Computed values

Cu2ZnPbSe4 [I-4, #82], at 2 GPa | DFT-r2SCAN | relative volume change -3.073 %
GaAl3P2Sb2 [R3m, #160], +1.2% [11-20]/[1-100] shear strain | DFT-r2SCAN | mean nearest-neighbour distance 2.463 Å | shortest bond length from P to its first coordination sphere 2.369 Å | d_max from P to its first coordination shell 2.489 Å